DFT results

tetragonal TiNbBi (space group P4/nmm) was studied in rev-vdW-DF2 (remark: doubtful: it includes the strain energy of another functional's geometry), where its E_form equals -0.02 eV/atom. Within PBEsol, cubic Ti6MoFe (space group Pm-3) is found to have an E_form of 0.02 eV/atom. tetragonal Cr2Ru2Fe2InGa (space group P-4m2) (1 + 1 superlattice) was studied in PBEsol, where its E_form equals 0.09 eV/atom. orthorhombic Zr8Rh2CuAg (space group Pmma) (2 + 2 superlattice) was studied in PET-OMAD-S (machine-learned potential), where its E_form equals -0.33 eV/atom. Within HSE06, tetragonal ZrNi2Si2 (space group I4/mmm) (remark: doubtful: it includes the strain energy of another functional's geometry) is found to have an E_form of -0.88 eV/atom. Within LDA, tetragonal Mg2Cd2CoCu3 (space group P4/mmm) (2 + 2 superlattice) (remark: doubtful) is found to have an E_form of 0.07 eV/atom. Within PBEsol, tetragonal HfTiGe (space group P4/nmm) is found to have an E_form of -0.74 eV/atom. Within PBEsol, tetragonal HfTaMn2 (space group P4/mmm) is found to have an E_form of -0.24 eV/atom.